Computed values

We ran hybrid DFT (HSE06) on Si_Hf near the o-phase Hf₀.₅Zr₀.₅O₂(100)/amorphous SiO₂ heterointerface (4.5 Å into the orthorhombic Hf0.5Zr0.5O2 from interface 1, at a site bonded to 7 O) (remark: one site in one model; a metastable level; this method missed its lab check) and found that its (0/-1) charge transition level above the VBM of orthorhombic Hf₀.₅Zr₀.₅O₂ is 5.18 eV, its EC − ε(0/-1) for orthorhombic Hf₀.₅Zr₀.₅O₂ is 0.39 eV, its thermodynamic charge-state transition energy (0/-1) measured from the valence band top of amorphous SiO₂ is 5.81 eV, its trap depth below the conduction band of amorphous SiO₂, 0/-1 transition is 1.66 eV, its (-1/-2) charge transition level above the VBM of orthorhombic Hf₀.₅Zr₀.₅O₂ is 4.84 eV and its EC − ε(-1/-2) for orthorhombic Hf₀.₅Zr₀.₅O₂ is 0.73 eV.